With DFT-LDA, we obtain for PdZnSc₂ [Fm3̄m] a N(E) within ~0.2 eV of EF of 0.639 states/eV per atom and an average electron speed at the Fermi level of 4.332 10⁵ m/s.

Calculations on Pb₂SeTe [Pmmn] with r2SCAN+SOC yield a volume per atom of 32.0 A^3/atom.

Calculations on PdCoRuW [Pmmm] with PET-OMat-S (machine-learned potential) yield a polycrystalline shear modulus in the Voigt-Reuss-Hill approximation of 130.6 GPa, an E_VRH of 332.3 GPa, a Poisson's ratio νH in the Hill approximation of 0.272, a vL (polycrystal) of 5.540 km s⁻¹, an isotropic aggregate VS of 3.102 km s⁻¹ and an elastic Debye temperature θD of 428.9 K.

With AM05, we obtain for SnGe₂Si₇ [R3m] a theoretical energy band gap of 0.00 eV.

With PET-OMat-S (machine-learned potential), we obtain for AlAuCs₂H₆ [Cm] (remark: without LO-TO splitting) a highest optical phonon frequency at Γ of 2025 cm⁻¹.

Calculations on TiMo₂Te₆ [C2/m] with DFT-LDA (remark: doubtful: it includes the strain energy of another functional's geometry) yield a heat of formation of -0.34 eV/atom.

Calculations on SiGe [R3̄m] (+2% (112̄0) biaxial strain) with Tersoff (force field) yield a volume per atom of 21.9 A^3/atom.

With hybrid DFT (HSE06), we obtain for HfTaSi2C4 [P3m1] a volume per atom of 12.7 A^3/atom.

Calculations on PtRhTi₂ [P4/mmm] with DFT-LDA yield a N(E) within ~0.4 eV of EF of 1.104 states/eV per atom.

With DSH, we obtain for Ra2YAsO6 [Fm-3m] a theoretical energy band gap of 6.51 eV.

With DFT (r2SCAN), we obtain for IrRuSc₂ [Fm3̄m] (lattice fixed to that of Sc₂RuCo) a N(E) within ~0.2 eV of EF of 0.399 states/eV per atom and an average electron speed at the Fermi level of 8.285 10⁵ m/s.

With HISS, we obtain for MnPdSrGe₂ [F222] a N(E) within ~0.4 eV of EF of 0.312 states/eV per atom, a spin polarization P close to the Fermi level of 17.86 % and a maximum local spin moment of 4.451 μ_B.

With DFT (r2SCAN), we obtain for GaCdCuTe₃ [Cm] a heat of formation of -0.40 eV/atom.

Calculations on kotulskite (palladium monotelluride) (-0.5% (0001) biaxial strain) with DFT (r2SCAN) yield a lattice constant a of 4.163 Å, a length of lattice vector c of 5.767 Å, a crystal density of 8.979 g/cc, an average nearest-neighbor distance of 2.803 Å, a shortest bond length from Pd to its first coordination sphere of 2.803 Å and a maximum first-shell Pd–neighbour separation r_max of 2.884 Å. When unstrained PdTe (NiAs type, P63/mmc) is measured, a = 4.152, c = 5.672 Å (298 K). When unstrained PdTe (kotulskite, nickeline type, P63/mmc) is measured, the density is 9.18 g/cm³.

With DFT (PBEsol), we obtain for SnAl₄SiS₂ [I4̄] a heat of formation of -0.30 eV/atom.

With DFT (r2SCAN), we obtain for BiMgRb [P4/nmm] (remark: doubtful) a mh* (harmonic average over directions) of 0.445 mₑ.